cubic iridium (Ir) (space group Fm-3m), randomly placed Si atoms on Ir sites, concentration of 12.0 per 100 host sites
functional: r2SCAN on PBEsol geometries
approximate percentage of the projected density of states at EF on Ir atoms: 100 %
approximate percentage of the projected density of states at EF on Si atoms: 0.0 %

the gas-phase dissociative electron attachment e⁻ + PH2 → PH + H⁻
functional: CCSD(T)//ωB97X-D3(BJ)
remark: not checked against measurements
thermochemical threshold at 0 K: 2.52 eV

the reaction SiF3I* → SiF2I* + F* on Si-terminated CoSi2(111)
functional: optB88-vdW//rev-vdW-DF2
remark: the same calculation in rev-vdW-DF2 missed its lab check; a lower path, on which other bonds change too, may exist
activation barrier relative to the adsorbed reactant: 1.07 eV
transition-state energy referenced to the vapour-phase reactant: 0.64 eV

Σ5 (210)[001] symmetric tilt grain boundary in fcc Al, 32-site bicrystal supercell, smallest width 4.0 Å, 15 Å between boundaries, stretched along the boundary normal at 0 K with lateral dimensions fixed, 450 eV energy cutoff
functional: DFT (r2SCAN)
mean lateral stress (at the highest normal stress, tension positive): 7.5 GPa
shear stress on the boundary plane (at the highest normal stress): 0.0 GPa